| Formula | Symmetry | Method | Energy of mixing from HfZrMoIr and HfZrWIr in the F-43m structure [meV/atom] |
|---|---|---|---|
| ordered HfZrMo0.5W0.5Ir | P-4m2 | PET-MAD-S 1.6 (machine-learned potential) | 0.565 |